DFT results

Crystal & Functional & Remark & Thermochemical threshold energy at 0 K [eV] \\
\hline
gas-phase electron-impact dissociative ionization e + Ru(CO)$_{2}$(N$_{2}$) → Ru(CO)$_{2}$⁺ + N$_{2}$ + 2e & CCSD(T)//ωB97X-D3(BJ) & not checked against measurements & 8.46 \\
the gas-phase dissociative ionization e⁻ + Ru(EtCp)Me(CO) → RuMe(CO) + EtCp⁺ + 2 e⁻ & ωB97M-V//ωB97X-D3(BJ) & not checked against measurements; a ground state's spin is unsure & 11.75 \\
ion-pair production in the gas phase (e + AsOI$_{2}$ → AsOI⁺ + I⁻ + e) & B2GP-PLYP-D3(BJ)//ωB97X-D3(BJ) & not checked against measurements & 6.86 \\
MgI⁻ formation through loss of neutral NH$_{2}$ in DEA to gaseous MgI(NH$_{2}$) & B2GP-PLYP-D3(BJ)//ωB97X-D3(BJ) & not checked against measurements & 1.79 \\
gas-phase dissociative ionization e⁻ + SiMeBr3 → SiBr3 + CH3⁺ + 2 e⁻ & CCSD(T)//ωB97X-D3(BJ) & not checked against measurements & 13.66 \\
the gas-phase dissociative electron attachment e⁻ + RuBr2(CO)4 → RuBr2(CO)3⁻ + CO & r2SCAN-D4//ωB97X-D3(BJ) & not checked against measurements & -1.69 \\
the gas-phase dissociative ionization e⁻ + Si(NEt2)(OMe)3 → Si(NEt2)(OMe)2 + OCH3⁺ (rearranged) + 2 e⁻ & B2GP-PLYP-D3(BJ)//ωB97X-D3(BJ) & not checked against measurements & 12.42 \\
gas-phase dissociative ionization e⁻ + RhMe(CO) → RhMe + CO⁺ + 2 e⁻ & PBE0-D3(BJ)//ωB97X-D3(BJ) & not checked against measurements; a ground state's spin is unsure & 16.11 \\
fragmentation of gaseous GeCl$_{3}$(O$_{2}$CH) into GeCl$_{3}$ and O$_{2}$CH⁻ upon electron capture & PBE0-D3(BJ)//ωB97X-D3(BJ) & not checked against measurements & 0.24 \\
dissociative ionization of gaseous VI$_{4}$ into VI$_{3}$ + I⁺ + 2 e⁻ by electron impact & ωB97M-V//ωB97X-D3(BJ) & not checked against measurements; unsure, as CCSD(T) disagrees; includes a large, rough spin-orbit shift & 11.70 \\
gas-phase dissociative ionization e⁻ + SnH3(NHtBu) → SnH2(NHtBu)⁺ + H + 2 e⁻ & r2SCAN-D4//ωB97X-D3(BJ) & not checked against measurements & 9.51 \\
dissociative electron capture by gaseous GaCl(OH)$_{2}$ to give Ga(OH)$_{2}$⁻ and atomic chlorine & ωB97M-V//ωB97X-D3(BJ) & not checked against measurements & 2.17 \\